Calculated properties

SnCdNa2Se2S2 [C2] by DFT-HSE06 (remark: doubtful: it includes the strain energy of another functional's geometry) => ΔE_mix vs. I-4 Na2CdSnS4 and I-4 Na2CdSnSe4 3.121 meV per atom